{"compound": "LaAg2Si2", "space_group": "I4/mmm", "system": "(100) surface, 8.5 Å film", "method": "DFT-HSE06", "density of states within about 0.2 eV of the Fermi level [states/eV per atom]": 0.387}
{"compound": "Pb1 Sn1 Ta4 Ti2", "space_group": "C2, No. 5", "method": "DFT-r2SCAN", "formation energy [eV/atom]": -0.02}
{"compound": "Mn5 P8 Sc4 Ti6 Zr1", "space_group": "Cmm2, No. 35", "method": "DFT-PBEsol", "density of states within about 0.4 eV of the Fermi level [states/eV per atom]": 0.640, "spin polarisation near the Fermi level [%]": 13.72, "largest spin moment on one atom [μB]": 3.133, "energy of mixing from Sc2Zr3Ti3P4 and Sc2Ti3Mn3P4 in the Pmm2 structure [meV/atom]": -42.92}
{"compound": "Ag5 S1 Se2", "space_group": "Imm2, No. 44", "system": "(100) facet, film thickness 6.6 Å", "method": "DFT (LDA)", "remark": "doubtful: it includes the strain energy of another functional's geometry", "surface energy [J/m2]": 0.42}
{"compound": "Hf1 Pt9 Sc2", "space_group": "P4/mmm, No. 123", "system": "neutral Vac_Sc center, 24-atom supercell", "method": "r2SCAN-L", "density of states within about 0.4 eV of the Fermi level [states/eV per atom]": 0.710}
{"compound": "N3 Ti2 Zr2", "space_group": "C2/m, No. 12", "system": "(001) facet, film thickness 15.3 Å", "method": "r2SCAN+SOC", "remark": "doubtful: it includes the strain energy of another functional's geometry", "surface energy [J/m2]": 2.12}
{"compound": "Cd1 S2 Se1 Zn2", "space_group": "Cm, No. 8", "system": "neutral Vac_Cd center (next to 3 S and 1 Se), 36-atom supercell", "method": "DFT-PBEsol", "remark": "doubtful: the moment doesn't fit the electron count, so bands are partly filled on this k-mesh", "net spin moment of the cell [μB]": 0.619, "largest spin moment on one atom [μB]": 0.080}
{"compound": "Cs1 Ga1 H4", "space_group": "Pnma, No. 62", "system": "(100) facet, film thickness 9.9 Å", "method": "DFT-PBEsol", "electron affinity [eV]": 1.57}